[SCAN] B2 YCu: atomic volume = 20.5 Å³ per atom